TiCuAl$_{4}$ (100) surface in P4/nmm, d$_{slab}$ = 6.1 Å
functional: PBE
average distance from each atom to its closest neighbor: 2.532 angstrom
geometric slab thickness excluding atomic radii: 5.179 angstrom
min. internuclear distance: 2.380 angstrom

rutile germanium(IV) oxide (110) surface, d$_{slab}$ = 9.4 Å
functional: PBEsol
average distance from each atom to its closest neighbor: 1.860 angstrom
geometric slab thickness excluding atomic radii: 8.757 angstrom
min. internuclear distance: 1.815 angstrom

IrNiGeSi in Pmn21, (100) surface, 3.5 Å film
functional: PBE
average distance from each atom to its closest neighbor: 2.321 angstrom
geometric slab thickness excluding atomic radii: 2.948 angstrom
min. internuclear distance: 2.265 angstrom

FeSbAs (100) surface in Pmn2$_{1}$, d$_{slab}$ = 4.5 Å
functional: PBEsol
remark: doubtful
average distance from each atom to its closest neighbor: 2.247 angstrom
geometric slab thickness excluding atomic radii: 3.042 angstrom
min. internuclear distance: 1.951 angstrom

Y$_{3}$Ag$_{2}$, slab model of the (100) surface, ≈8 Å thick, Ag → Li substitution at the outermost Ag sites
functional: PBE
average distance from each atom to its closest neighbor: 3.041 angstrom
vertical distance between the top and bottom atoms: 6.931 angstrom
shortest interatomic distance between a substituted site and the remainder of the film: 3.241 angstrom

lithium indate (11$\bar{2}$0) surface in R$\bar{3}$m, d$_{slab}$ = 7.9 Å
functional: PBEsol
average distance from each atom to its closest neighbor: 2.032 angstrom
geometric slab thickness excluding atomic radii: 6.224 angstrom
min. internuclear distance: 1.903 angstrom

HfZrAl6 in I4mm, (100) surface, 8.0 Å film
functional: PBEsol
average distance from each atom to its closest neighbor: 2.810 angstrom
geometric slab thickness excluding atomic radii: 6.230 angstrom
min. internuclear distance: 2.768 angstrom

CsCl-type nickel monoaluminide (110) surface, d$_{slab}$ = 6.1 Å
functional: PBE
average distance from each atom to its closest neighbor: 2.463 angstrom
geometric slab thickness excluding atomic radii: 4.276 angstrom
min. internuclear distance: 2.416 angstrom

Tl$_{2}$BiSbSe$_{4}$ (010) surface in C2/m, d$_{slab}$ = 8.4 Å
functional: PBEsol
average distance from each atom to its closest neighbor: 2.774 angstrom
geometric slab thickness excluding atomic radii: 6.635 angstrom
min. internuclear distance: 2.614 angstrom

dibismuth tritelluride in R$\bar{3}$m, free-standing 2D crystal, 3 layers thick
functional: PBE+D3(BJ)
average distance from each atom to its closest neighbor: 3.096 angstrom
vertical distance between the top and bottom atoms: 27.80 angstrom
mean layer spacing: 10.13 angstrom

FeCoB in Pbcm, (010) surface, 7.5 Å film
functional: PBE
average distance from each atom to its closest neighbor: 2.038 angstrom
geometric slab thickness excluding atomic radii: 6.537 angstrom
min. internuclear distance: 1.857 angstrom

CrSn$_{2}$, slab model of the (0001) surface, ≈10 Å thick, Cr → Mo substitution at the outermost Cr sites
functional: PBEsol
average distance from each atom to its closest neighbor: 2.770 angstrom
vertical distance between the top and bottom atoms: 7.746 angstrom
shortest interatomic distance between a substituted site and the remainder of the film: 2.670 angstrom